DFT results

The (10-11) face of C3NbTa2 (P-62m) (7.5 Å thick layer) was studied in DFT-r2SCAN (remark: doubtful: it includes the strain energy of another functional's geometry), where its γ_surf equals 2.19 J/m2. Within DFT-PBEsol, the (100) surface of C49 TiSi2 (Cmcm) (5.3 Å film) is found to have a γ_surf of 2.32 J/m2. The (11-20) face of HgS4Zn3 (P3m1) (3.9 Å thick layer) was studied in PBE+D3(BJ) (remark: doubtful: it includes the strain energy of another functional's geometry), where its γ_surf equals 0.45 J/m2. Within DFT-PBEsol, the (11-20) surface of InGaSb2 (P3m1) (8.9 Å film) is found to have a γ_surf of 0.40 J/m2. The (1 0 1) face of NiRu (P4/mmm) (4.2 Å thick layer) was studied in AM05 (remark: doubtful: it includes the strain energy of another functional's geometry), where its γ_surf equals 2.47 J/m2. The (11-20) surface of RbLi2H3 (P-3m1) (10.0 Å film) was studied in MACE-MPA-0 (machine-learned potential) (remark: doubtful: the cells may differ in a second way, such as a distortion that only some of them made, so their differences needn't come from the stated change), where its γ_surf equals -0.27 J/m2. The (010) surface of FeTeS (Pmn21) (4.9 Å film) was studied in MACE-MPA-0 (machine-learned potential), where its γ_surf equals 0.60 J/m2. The (1 1 0) face of CoNiPtRu (P4mm) (7.4 Å thick layer) was studied in MACE-MPA-0 (machine-learned potential), where its γ_surf equals 2.30 J/m2. The (1 0 0) face of tetragonal hafnia (3.6 Å thick layer) was studied in DFT-r2SCAN (remark: doubtful: it includes the strain energy of another functional's geometry), where its γ_surf equals 1.14 J/m2. Within DFT-PBE, the (11-20) face of Al2Ni3Ti (P-3m1) (4.1 Å thick layer) (remark: doubtful: it includes the strain energy of another functional's geometry) is found to have a γ_surf of 1.87 J/m2. The (1 0 0) face of CSi2 (Imma) (7.7 Å thick layer) was studied in PET-OMat-S (machine-learned potential), where its γ_surf equals 1.01 J/m2. The (0 0 1) face of Ge4Si2Ta3 (C222) (6.7 Å thick layer) was studied in DFT-r2SCAN (remark: doubtful: it includes the strain energy of another functional's geometry), where its γ_surf equals 1.90 J/m2. Within WC, the (1 0 0) face of GeO4Si (Cmmm) (9.1 Å thick layer) (remark: doubtful: it includes the strain energy of another functional's geometry) is found to have a γ_surf of 1.55 J/m2. Within PBE+D3(BJ), the (1 1 0) face of tetragonal silicon disulfide (9.5 Å thick layer) (remark: doubtful: it includes the strain energy of another functional's geometry) is found to have a γ_surf of 0.80 J/m2. Within DFT (LDA), the (11-20) face of InNi4Sb (P-6m2) (6.3 Å thick layer) is found to have a γ_surf of 1.42 J/m2. Within DFT (LDA), the (1 1 0) face of AgAlCo (I4mm) (12.2 Å thick layer) (remark: doubtful: it includes the strain energy of another functional's geometry) is found to have a γ_surf of 1.86 J/m2.